Computed values

[PBEsol] In3AlP2As2 (Amm2), +1.5% uniaxial strain along [001]: volume = 25 Å³ per atom